a parallel bilayer of MoSi2N4 sliding from AbBcBbA BcCaCcB to AbBcBbA CaAbAaC stacking, at -2% biaxial strain, sites lettered from the bottom, anions in capitals | DFT-LDA (remark: the same calculation in r2SCAN+rVV10 missed its lab check) | width of a shear domain wall (Frenkel-Kontorova model): 8.71 nm
bilayer of SnSSe (S-Sn-Se from the bottom) on SnSSe (Se-Sn-S from the bottom) sliding from AcB CaB to AcB AbC stacking, atomic planes listed from the bottom, A/B/C for anions and a/b/c for cations | r²SCAN+rVV10 (remark: this method missed its lab check) | width of a shear domain wall (Frenkel-Kontorova model): 3.62 nm